Calculated properties

| Compound | Method | Distance to the nearest Ru atom (at its lowest site) [Å] | Height above the clean surface's outermost atom (at its lowest site) [Å] | Bader charge (at its lowest site) [e] | Magnitude of its Hirshfeld spin moment (at its lowest site) [μB] |
|---|---|---|---|---|---|
| a single Nb adatom on Ru(10-10) | PBEsol | 2.47 | 1.40 | 0.85 | 0.00 |